Crystal & Case & Functional & Remark & Voronoi spin population of the atom [electrons] \\
\hline
Si & carbon–tellurium defect pair (C_Si–Te_Si), charge +1, spin 1/2, about C3v symmetry, nucleus: Si with 4 Si at 2.36 Å, 9.24 Å from the atom with the most spin, mean of 3 alike & r2SCAN on HSE06 geometries & sensitive to the k-mesh & 0.003 \\